Formula & Space group & Functional & Mean free path of conduction electrons at 300 K with the r2SCAN meta-GGA [nm] \\
\hline
KNaAu & Fmmm & phonons alone in r²SCAN, at 300 K & 17.5 \\